r2SCAN meta-GGA gives GaMnZr (Amm2, No. 38) a n(Zr 4d) per atom summed over filled states of 3.1, an occupied Zr 4d band centre relative to E$_F$ of -1.74 eV, a n(Mn 3d) per atom summed over filled states of 5.6, an occupied Mn 3d band centre relative to E$_F$ of -2.64 eV, a n(Ga 4s) per atom summed over filled states of 1.1 and an occupied Ga 4s band centre relative to E$_F$ of -7.06 eV.